rev-vdW-DF2 predicts that the elementary step SiBr* + * → Br* + Si* on Mo(110) with 14.3 Si/nm² pre-adsorbed (1.12 nm² cell) (remark: this method missed its lab check on clean surfaces' barriers; the surface itself rearranges; a lower path, on which other bonds change too, may exist; the clean surface's value is doubtful) has a TS energy shift, covered minus clean surface, gas-referenced of 1.68 eV. RPBE gives an N dangling bond (backed by three Ga) near the interface of Si3N4 on the polar faces of GaN (0.8 Å into the GaN from interface 2, the N face, (000-1), of GaN against Si3N4, total charge 0, reaction: N• + H2 → N-H + H) (remark: one path at one site in one model; the released atom ends up bonded, not free; the start is hardly a minimum; the reactants have a lower arrangement; no saddle lies above both ends; not checked against measurements) a forward energy barrier of 0.00 eV.